| Crystal | Space group | Method | Remark | Result |
|---|---|---|---|---|
| hexagonal Sc$_{3}$Zr$_{3}$FeSb$_{2}$ | P-62m | DFT (r2SCAN) | - | ⟨V$_{Bader}$⟩(Sc) 12.6 Å³; ⟨V$_{Bader}$⟩(Zr) 20.4 Å³; ⟨V$_{Bader}$⟩(Fe) 27.9 Å³; ⟨V$_{Bader}$⟩(Sb) 33.3 Å³ |
| cubic NbMoFe$_{4}$ | F-43m | DFT (r2SCAN) | - | volume-normalized absorption cross section of a small nanosphere in water (400–700 nm) 10 μm²/μm³; volume-normalized absorption cross section of a small nanosphere in water (700–1350 nm) 3.7 μm²/μm³ |
| Ru4Rh4Pt | I4/mmm | DFT (r2SCAN) | - | Ru–Ru nearest-neighbor distance 2.56 Å; Rh–Rh nearest-neighbor distance 2.64 Å; nearest-neighbour Rh–Pt distance 2.72 Å |
| NaLiHfO3 | C2/c | DFT (r2SCAN) | - | number of 5d electrons per hafnium atom in filled states 1.8; occupied Hf 5d band center relative to the valence band maximum -2.78 eV; number of 2p electrons per oxygen atom in filled states 5.1; occupied O 2p band center relative to the valence band maximum -1.71 eV |
| monoclinic Ra$_{2}$Cu$_{2}$PuSe$_{5}$ | C2/m | r2SCAN+rVV10 | - | computed smallest valence-to-conduction band separation at the same k-point 0.17 eV; computed energy gap including spin-orbit interaction 0.23 eV |
| MgAg2Ga3 | Pmc21 | DFT (r2SCAN) | - | imaginary dielectric function ε$_{2}$ (interband only) at 3 eV 10; imaginary dielectric function ε$_{2}$ (interband only) at 5 eV 2.6 |
| cubic HfNiRhSn | F-43m | DFT (r2SCAN) | - | imaginary dielectric function ε$_{2}$ (interband only) at 3 eV 12; imaginary dielectric function ε$_{2}$ (interband only) at 5 eV 16 |
| Y6BiP2S3 | C2/m | DFT (r2SCAN) | - | ρλ product along the least favorable axis 38.8 ×10⁻¹⁶ Ω m² |
| orthorhombic Tb$_{3}$Au$_{3}$Ga$_{8}$ | Immm | DFT (r2SCAN) | 4f levels left out | computed energy band gap 0.00 eV |
| monoclinic K$_{2}$MnVCl$_{6}$ | P2$_{1}$/c | r2SCAN+U | - | electric field gradient (EFG) V$_{zz}$ at potassium nuclei 0.66 ×10²¹ V/m²; quadrupole asymmetry parameter for potassium 0.87; modulus of the potassium nuclear quadrupole coupling e²Qq/h 0.965 MHz; highest K NQR frequency 0.540 MHz; electric field gradient (EFG) V$_{zz}$ at manganese nuclei 0.164 ×10²¹ V/m²; quadrupole asymmetry parameter for manganese 0.68 |
| orthorhombic Mg$_{6}$Ag$_{5}$Bi | Immm | DFT (r2SCAN) | - | ⟨V$_{Bader}$⟩(Mg) 6.6 Å³; ⟨V$_{Bader}$⟩(Ag) 31.0 Å³; ⟨V$_{Bader}$⟩(Bi) 38.2 Å³ |
| cubic RuRhCuGe | F-43m | DFT (r2SCAN) | - | volume-normalized absorption cross section of a small nanosphere in water (400–700 nm) 17 μm²/μm³; volume-normalized absorption cross section of a small nanosphere in water (700–1350 nm) 7.0 μm²/μm³ |